Calculated properties

Q: What does r²SCAN give for LaYSn2Sb2O12 (P31m) (+0.75% biaxial strain in the (0001) plane)?
A: The (0001) out-of-plane strain is -0.884 %.

Task: estimate the r²SCAN result for Au4In3Sb3 (P3m1) (-1% biaxial strain in the (0001) plane).
Answer: (0001) out-of-plane strain 1.186 %

Task: estimate the HSE result for SrMg2Sb2O8 (R-3) (+1.5% biaxial strain in the (0001) plane).
Answer: (0001) out-of-plane strain -2.069 %

Q: What does r2SCAN+rVV10 give for MoS4Se2Ta2 (P-6m2) (-3% equibiaxial strain in (0001))?
A: The (0001) out-of-plane strain is 0.807 %.

Q: What does GGA-PBEsol give for AlCuF6 (P-3) (-0.8% equibiaxial strain in (0001)) (remark: doubtful)?
A: The (0001) out-of-plane strain is 0.461 %.

Q: What does r²SCAN give for C5Si2TiV2 (P3m1) (+1% equibiaxial strain in (0001))?
A: The (0001) out-of-plane strain is -0.665 %.

Task: estimate the r²SCAN result for Hg5SSeTe3 (R3m) (+1.6% equibiaxial strain in (0001)).
Answer: (0001) out-of-plane strain -1.311 %

Q: What does r²SCAN give for Cd2S5TeZn4 (P3) (-3% equibiaxial strain in (0001))?
A: The (0001) out-of-plane strain is 2.104 %.

Task: estimate the r2SCAN+rVV10 result for Nb3Se8Zr (R-3m) (+1.2% equibiaxial strain in (0001)).
Answer: (0001) out-of-plane strain -0.556 %

Q: What does r²SCAN give for CN3Nb3Ti (P3m1) (+0.8% equibiaxial strain in (0001))?
A: The (0001) out-of-plane strain is -0.980 %.

Task: estimate the r²SCAN result for BiInS2 (R-3m) (+0.8% equibiaxial strain in (0001)).
Answer: (0001) out-of-plane strain -0.245 %

Q: What does r²SCAN give for HfZr (P-6m2) (+1% equibiaxial strain in (0001))?
A: The (0001) out-of-plane strain is -0.633 %.

Task: estimate the HSE06+D3 result for PbTe2Zn (R3m) (+2% equibiaxial strain in (0001)).
Answer: (0001) out-of-plane strain -2.291 %

Task: estimate the HSE06+D3 result for AlAsSiS (P3m1) (+0.5% biaxial strain in the (0001) plane).
Answer: (0001) out-of-plane strain -0.445 %

Q: What does GGA-PBEsol give for BaGdS2 (R-3m) (-2.4% equibiaxial strain in (0001))?
A: The (0001) out-of-plane strain is 2.153 %.

Q: What does GGA-PBEsol give for ClEu2H3 (P-3m1) (+0.8% equibiaxial strain in (0001))?
A: The (0001) out-of-plane strain is -0.539 %.